- ZrWS4, two-dimensional structure: PET-MAD-S 1.6 (machine-learned potential) energy of formation -1.20 eV/atom
- AlSc2InN4 (P-4m2), ε_biax = +0.75% in the (001) plane: GGA-PBEsol (remark: doubtful) hole mass (harmonic mean over directions) 7.501 m_e